{"compound": "RuRh2Ga3", "space_group": "P4/mmm", "method": "r2SCAN+D3(BJ)", "mean atomic volume [Å³ per atom]": 13.3}